Calculations on oxygen vacancy near the Al₂SiO₅/GaN(0001) interface (4.8 Å into amorphous Al₂SiO₅ from interface 2 (N face, (0001̄), of GaN), site bonded to 3 Al) with HSE06 (remark: one site in one model) yield a total spin magnetisation in charge state +2 of 0.00 μB and a minimum Al–Al distance across the vacancy (q = +2) of 2.91 Å.
Calculations on an N vacancy near the interface of amorphous Al2O3 on amorphous Si3N4 (5.2 Å into the amorphous Si3N4 from interface 2, at a site bonded to 3 Si) with HSE06 (remark: one site in one model) yield a total spin magnetisation in charge state -1 of 0.00 μB and a minimum Si–Si distance across the vacancy (q = -1) of 2.33 Å.
With HSE06, we obtain for Zn_Hf point defect close to the interface of amorphous HfO₂ on amorphous InGaZn₄O₇ (within a-HfO₂, 2.5 Å beyond interface 1, first shell of 7 O) (remark: one site in one model) a total spin magnetisation in charge state -1 of 1 μB, a nearest-neighbour distance of the Zn atom (Zn–O), q = -1 of 1.957 Å, a partial charge of the zinc atom from intrinsic atomic orbitals, charge state -1 of 1.54 e and a max. Hirshfeld spin per atom (O, q = -1) of 0.78 μB.
With HSE06, we obtain for Zn on Hf's site near the interface of amorphous HfO2 on amorphous InGa3Zn2O8 (2.5 Å into the amorphous HfO2 from interface 2, at a site bonded to 6 O) (remark: one site in one model) a total spin magnetisation in charge state +2 of 0.00 μB, a nearest-neighbour distance of the Zn atom (Zn–O), q = +2 of 1.928 Å and a partial charge of the zinc atom from intrinsic atomic orbitals, charge state +2 of 1.52 e.
With HSE06, we obtain for V_O with NH added, near the amorphous SiO₂/amorphous InGaZnO₄ interface (distance from interface 1 into the amorphous InGaZnO₄: 3.3 Å) (remark: one site in one model; the passivant doesn't stay bonded at the defect; its depth differs with its charge) a total spin magnetisation in charge state +6 of 0.00 μB.
With HSE06, we obtain for an O vacancy near the interface of SiO2 on 4H-SiC(1-100) (3.1 Å into the amorphous SiO2 from interface 1, at a site bonded to 2 Si) (remark: one site in one model) a total spin magnetisation in charge state 0 of 0.00 μB and a minimum Si–Si distance across the vacancy (q = 0) of 2.45 Å.
Calculations on an O vacancy with Mg in place of Hf beside it near the interface of monoclinic HfO2(001) on amorphous SiO2 (within monoclinic HfO₂, 0.2 Å away from interface no. 1) with HSE06 (remark: one site in one model) yield a total spin magnetisation in charge state -1 of 1 μB and a max. Hirshfeld spin per atom (Si, q = -1) of 0.63 μB.
Calculations on interstitial H near the interface of Al2O3 on Ge(001) (2.2 Å into the Ge from interface 2, the lower (001) face of Ge against Al2O3, bonded to 1 O at charge +1, bonded to 1 Ge at charge -1) with HSE06 (remark: one site in one model) yield a total spin magnetisation in charge state 0 of 1 μB, a nearest-neighbour distance of the H atom (H–Ge), q = 0 of 1.731 Å, a partial charge of the hydrogen atom from intrinsic atomic orbitals, charge state 0 of -0.05 e and a max. Hirshfeld spin per atom (Ge, q = 0) of 0.23 μB.